Simulation summary

At the BEEF-vdW level, orthorhombic Pt₅Cu (Cmmm, No. 65) shows a formation energy of -0.08 eV per atom.